4H-SiC, B(C)–Be(Si) complex, 4H polytype, charge -2, spin 1/2, on the hexagonal site of Si and the quasi-cubic site of C, about Cs symmetry, nucleus: C with 3 Si at 1.84 to 1.85 Å and 1 Be at 1.85 Å, 3.11 Å from the atom with the most spin, mean of 2 alike
functional: PBEsol on HSE06 geometries
A_iso(¹³C): 10.6 MHz
¹³C anisotropic hyperfine parameter b (A∥ = a + 2b): 4.38 MHz
net spin within the atom's Voronoi cell: 0.041 electrons